{"formula": "wurtzite Al0.67Sc0.33N(0001) film sandwiched between two Al(111) electrodes under short-circuit boundary conditions", "case": "8 cation planes thick, ordered alloy with zigzag chains of the rarer cation, fcc Al strained to fit the film, abrupt single-domain model, with 1/3 N removed and 1/3 O added for each outermost cation at its top interface, polarized away from the top interface", "xc": "PBEsol with a finer k-mesh on r²SCAN+rVV10 geometries", "remark": "not checked against measurements; an electrode reconstructed in the reference capacitor; includes any change in the interface's reconstruction", "energy change from the stoichiometric interface (relative to N2 and O2 at 0 K, uncorrected) [eV per N replaced]": -2.85}
{"formula": "a shorted capacitor of wurtzite Al0.67Sc0.33N (0001) between Pt(111) electrodes", "case": "8 cation planes thick, ordered alloy with zigzag chains of the rarer cation, fcc Pt strained to fit the film, abrupt single-domain model, with 1/3 N removed and 1/3 O added for each outermost cation at its top interface, polarized away from the top interface", "xc": "r²SCAN+rVV10", "remark": "not checked against measurements; includes any change in the interface's reconstruction", "energy change from the stoichiometric interface (relative to N2 and O2 at 0 K, uncorrected) [eV per N replaced]": -3.62}